Computed values

With HSE06 with spin-orbit coupling, we obtain for AgLiNaSb (space group F-43m) a computed band-gap energy of 0.35 eV. Calculations on SnCs$_2$Cl$_4$ (space group I4/mmm) with HSEsol yield a computed band-gap energy of 1.93 eV. When UAs (Fm-3m) is measured, the band gap is 0 eV (a metal, no gap). With DFT (r2SCAN), we obtain for UAs (space group R-3m) a computed band-gap energy of 0.00 eV. Calculations on LiBi3O6 (space group P21/c) with hybrid DFT (HSE06) yield a computed band-gap energy of 2.80 eV. Measurements on CdF2 (Fm-3m) find a band gap of 8.0 eV (approximate). Calculations on CdF2 (space group P63/mmc) with hybrid DFT (HSE06) yield a computed band-gap energy of 4.44 eV. Calculations on Tl$_2$BrCl (space group R-3m) with an optimally tuned hybrid with spin-orbit coupling yield a computed band-gap energy of 3.36 eV. Calculations on BeCu (space group Pm-3m) with DFT (PBE) yield a computed band-gap energy of 0.00 eV. Calculations on AlBeLiF$_6$ (space group P312) with r²SCANh yield a computed band-gap energy of 10.57 eV.